{"formula": "LiCuO2", "sg": "C2/m, #12", "case": "temperature: 600, bands: hse06, doping: 21", "xc": "Boltzmann transport at a constant relaxation time (r²SCAN's bands fitted to HSE06's, with spin-orbit coupling)", "S (n-type, 10²¹ cm⁻³, 600 K, constant τ) [μV/K]": -160, "electron conductivity effective mass at n = 10²¹ cm⁻³ and 600 K [m_e]": 0.98, "N_v*K* at 600 K for an electron density of 10²¹ cm⁻³": 6.3, "n-type PF_max (600 K, τ = 10 fs) [μW/(cm K²)]": 73.4, "n-type PF_max (best axis, 600 K, τ = 10 fs) [μW/(cm K²)]": 129.4, "n-type power factor anisotropy at 600 K (best-axis peak over worst-axis value at the same doping)": 125.2}
{"formula": "Ba2C6(CN2)", "sg": "P-3m1, #164", "xc": "r²SCAN", "calculated density [g/cm³]": 3.89, "energy relative to competing phases [meV/atom]": 20, "cohesion energy [eV per atom]": 6.50, "density of states at the Fermi level [per eV per atom]": 0.11}
{"formula": "cobalt thiogallate", "sg": "I-4, #82", "xc": "HSE06 with independent particles, at long wavelengths", "static birefringence Δn (HSE06, IPA)": 0.011, "zero-frequency refractive index n(0) from HSE06 bands in the IPA": 2.29}
{"formula": "zinc oxide", "sg": "P42/mnm, #136", "xc": "Boltzmann equation in r²SCAN", "fractional contribution of intermode tunnelling to κ_ph at room temperature from the phonon Boltzmann equation in r2SCAN [%]": 0.76, "κ_L,max/κ_L,min at room temperature (r2SCAN, BTE)": 1.17, "lattice thermal conductivity along the least conductive direction at room temperature (BTE, r2SCAN) [W m-1 K-1]": 24.42, "average frequency-normalised phonon linewidth at room temperature (Boltzmann transport, r2SCAN) [%]": 1.55, "mean κ_lat at room temperature obtained by solving the phonon Boltzmann equation with r2SCAN force constants [W m-1 K-1]": 25.83, "experiment": "ZnO (wurtzite, P63mc): thermal conductivity = 0.54 W/(cm K) (approximate value)"}